When AuAsTe (space group #12) is calculated with PET-MAD-S 1.6 (machine-learned potential), the lowest optical phonon at the zone centre (negative if imaginary) is -74.86 cm⁻¹. We ran HISS on the (11-20) surface of La2CoSi (space group R3m) (6.1 Å film) (remark: doubtful: it includes the strain energy of another functional's geometry) and found that its surface energy is 0.97 J/m². We ran PET-OMAD-S+D3(BJ) (machine-learned potential) on MgCd₃SeTe₃ (space group #6) and found that its energy of formation is -0.44 eV per atom. When As_{Te} in HfTaSe₃Te (space group #156) (1 in 4) is calculated with rVV10, the density of states within about 0.4 eV of the Fermi level is 0.376 states/eV per atom. We ran HSE06 on Be₂SeTe(110) surface (space group #122) (7.6 Å film) and found that its mean distance to the nearest neighbour is 2.228 Å, its distance between the film's outermost nuclei is 6.141 Å and its shortest distance between two atoms is 2.135 Å. When Pt substituting for Rh (next to 8 Al and 6 Rh) in Rh4CuAl3 (space group Pmmm) (1 in 16) is calculated with PBEsol, the density of states within about 0.4 eV of the Fermi level is 0.381 states/eV per atom. We ran MACE-MPA-0+D3(BJ) (machine-learned potential) on MgPb2I6 (space group C2/m) and found that its lowest optical phonon at the zone centre (negative if imaginary) is 12.88 cm⁻¹. We ran r²SCAN+D4 on LiBa₂AlS₄(100) surface (space group #11) (13.7 Å film) and found that its calculated smallest direct gap is 2.417 eV.